First-principles data

Formula	Symmetry	Functional	Result
cubic Rb₂LiSbF₆	Fm3̄m, No. 225	HSE06 hybrid DFT	theoretical energy band gap 5.45 eV
tetragonal platinum copper indium boride (Pt₄Cu₂In₂B)	I4/mmm, No. 139	r2SCAN meta-GGA	electric field gradient (EFG) Vzz at copper nuclei -1.38 ×10²¹ V/m²; Cu quadrupolar asymmetry parameter ηQ 0.00; magnitude of e²qQ/h at the Cu site 7.34 MHz; highest NQR transition frequency for Cu 3.67 MHz; electric field gradient (EFG) Vzz at indium nuclei -4.95 ×10²¹ V/m²; In quadrupolar asymmetry parameter ηQ 0.00
orthorhombic lutetium molybdate	-	r²SCAN shifted to the HSE06 gap	refractive index for 589 nm light polarised parallel to the a-axis 1.83; index of refraction for b-polarized light (589 nm) 1.84; c-axis refractive index at 589 nm 1.83
orthorhombic SrMgAl intermetallic	Pnma, No. 62	r2SCAN meta-GGA	V/N 28.9 Å3/atom
monoclinic potassium rhenium oxide (K₄ReO₄)	C2/m, No. 12	r2SCAN meta-GGA	mean K Bader volume 20.5 Å^3; mean Re Bader volume 20.4 Å^3; mean O Bader volume 17.5 Å^3
Ba5Ga2Al3Pb	P-6m2	r2SCAN meta-GGA	reflectance trough wavelength 500 nm; R_min at the reflectivity dip 46 %
La2AgGa	Fm-3m	r2SCAN meta-GGA	volume-normalized absorption cross section of a small nanosphere in water (400–700 nm) 20 μm²/μm³; volume-normalized absorption cross section of a small nanosphere in water (700–1350 nm) 5.3 μm²/μm³
triclinic C₃H₄N₃ORbS₃	P1̄, No. 2	r²SCAN+rVV10	n-type DOS effective mass 4.1 m₀; effective conduction band density of states (300 K) 2.1e+20 cm^-3; E_CB2 − E_CB1 0.18 eV; valence-band hole effective mass 6.1 m₀; mdh* 4.8 m₀; VB effective density of states at 300 K 2.6e+20 cm^-3